Calculated properties

[SevenNet-0 (machine-learned potential)] KLi2PS4 (space group I-42m) (remark: without LO-TO splitting): highest optical phonon frequency at Γ = 443 cm^-1
[HSE] SbRh3 (space group Pm-3m), -2.4% biaxial strain in the (001) plane: lowest optical phonon frequency at Γ (imaginary shown as negative) = 121.0 cm^-1
[PET-OMat-S (machine-learned potential)] TiRuV2N4 (titanium ruthenium vanadium nitride) (space group P3m1): bulk elastic modulus = 237 GPa
[DD-RSH-CAM] MgTiN2 (magnesium titanium nitride) (space group Pmmn): theoretical E_g (direct) = 1.725 eV
[r²SCAN] Rb2SF4Br2 (space group I4/mmm): lowest optical phonon frequency at Γ (imaginary shown as negative) = 14.60 cm^-1, direction-averaged optical dielectric constant = 3.669, directionally averaged long-wavelength refractive index = 1.916
[GGA-PBEsol] cubic BaFeO3, +1.2% (111) biaxial strain: density of states within about 0.2 eV of the Fermi energy = 0.230 states/eV per atom, spin polarization near E_F = -20.58 %, maximum local spin moment = 2.780 μ_B, E_strain = 3.862 meV per atom, half-trace of the in-plane stress tensor (compression negative) = 4.233 GPa
[LDA] hafnium oxide (HfO2) (space group P42/nmc), [001]–[110] shear strain: +5.4%: E_strain = 3.649 meV per atom, shear stress component = 2.047 GPa
[r2SCAN+D3(BJ)-ATM+SOC] CsMgAgS2 (space group Cmme), +1.5% biaxial strain in the (010) plane: E_strain = 1.952 meV per atom, half-trace of the in-plane stress tensor (compression negative) = 0.755 GPa
[HSE] TaAuPtPd (space group I-4m2): density of states within about 0.2 eV of the Fermi energy = 0.594 states/eV per atom, average electron speed at the Fermi level = 3.305 10⁵ m/s
[GGA-PBEsol] AgIn2SbTe2 (space group I-4m2) (remark: without LO-TO splitting): highest optical phonon frequency at Γ = 176 cm^-1
[r²SCAN] Co2InGe2 (cobalt indium germanide) (space group P-3m1): theoretical E_gap = 0.00 eV
[GGA-PBEsol] Li2AcBSe3S (space group Cm): theoretical E_gap = 1.36 eV